DFT results

## CaAgAsO4(100) (space group I-4, no. 82), film thickness 13.9 Å
DFT-r2SCAN results
valence band maximum below the vacuum level: 5.86 eV

## K2SiH6 (space group P-3m1), neutral K vacancy, 54-atom cell, from the pure elements
DFT (LDA) results
remark: doubtful: it includes the strain energy of another functional's geometry
defect formation energy: 3.08 eV

## AmCl3 (space group P63/m), (0001) surface, 4.1 Å film
DFT-HSE06 results
valence band maximum below the vacuum level: 7.98 eV

## tin platinum sulfide (Sn2PtS6), 2D form
GAM results
valence band maximum below the vacuum level: 6.47 eV

## Ti2NbCN2(110) (space group I4mm, no. 107), film thickness 6.4 Å
HSE12+SOC results
remark: doubtful
density of electronic states g(E) within roughly 0.2 eV on either side of the Fermi level: 0.250 states/eV per atom

## Mg3Y2Co2 intermetallic (space group Cmmm, no. 65), (100) facet, film thickness 7.4 Å
DFT-PBEsol results
work function Φ: 3.41 eV

## Ga4AsSb3 (space group Cm, no. 8), neutral missing Ga atom (site 4 of 6), 32-atom supercell
DFT-PBEsol results
calculated HOMO-LUMO energy gap ΔEHL: 0.000 eV

## Y2Pt2Bi intermetallic (space group P4/mbm, no. 127), neutral missing Y atom, 30-atom supercell
DFT-r2SCAN results
density of electronic states g(E) within roughly 0.4 eV on either side of the Fermi level: 0.423 states/eV per atom